cubic HfFeIrAl (space group F4̄3m); LAK (remark: doubtful: it includes the strain energy of another functional's geometry); enthalpy of formation: -0.68 eV per atom